| formula | system | theory | remark | absolute IR intensity A per cell (E-field perpendicular to the surface) [km/mol] |
|---|---|---|---|---|
| α-cristobalite SiO$_{2}$(101) surface with 4.9 single silanol groups per nm² | band of the Mo-O stretch of O bonded to Mo (one mode per cell) at the reacting site after the step O-H* + MoOCl4 → O-MoOCl3* + HCl, 1.6 nm² cell | r2SCAN+rVV10 | not checked against measurements; the product may have lower forms | 12 |
| clean (0001) surface of the β polymorph of Si$_{3}$N$_{4}$ | band of the C-H stretch of CH3 bonded to N (the highest in wavenumber of 3 such; one mode per cell) at the reacting site after the step Hf(NEtMe)4 → Hf(NEtMe)3* + NEtMe*, 1.5 nm² cell | DFT (PBEsol) | not checked against measurements; the product may have lower forms | 1.1 |